Simulation summary

HSE06+SOC run on BiAs3S6 (No. 11) finished: intrinsic S(600 K) along the σ_max axis = -578 uV/K, intrinsic S(900 K) along the σ_max axis = -412 uV/K, undoped Seebeck coefficient along the second-best conducting direction at 600 K = -374 uV/K, undoped Seebeck coefficient along the second-best conducting direction at 900 K = -212 uV/K, thermoelectric power of the undoped crystal along its least conducting principal axis at 600 K = 524 uV/K, thermoelectric power of the undoped crystal along its least conducting principal axis at 900 K = 370 uV/K
HSE06+SOC run on SnBeAsP (No. 9) finished: intrinsic S(900 K) along the σ_max axis = 97 uV/K, undoped Seebeck coefficient along the second-best conducting direction at 900 K = -235 uV/K, thermoelectric power of the undoped crystal along its least conducting principal axis at 900 K = 317 uV/K
HSE06+SOC run on Mo3RbSe3 (No. 176) finished: thermoelectric power of the undoped crystal at 300 K = -1 uV/K, thermoelectric power of the undoped crystal at 600 K = -3 uV/K, thermoelectric power of the undoped crystal at 900 K = -4 uV/K
r2SCAN+SOC run on ruarsite (RuAsS) (No. 14) (remark: The undoped crystal's own electrons and holes change the coefficient by 10 μV/K or more up to 10¹⁹ per cm³ at 900 K, and the second set's often at heavier doping and lower temperature too. Those values hang on the gap, and on giving electrons and holes the same relaxation time. r2SCAN usually makes a gap too narrow. HSE06 gives these bands a gap of 1.51 eV) finished: thermoelectric power of the undoped crystal at 600 K = 109 uV/K, thermoelectric power of the undoped crystal at 900 K = 70 uV/K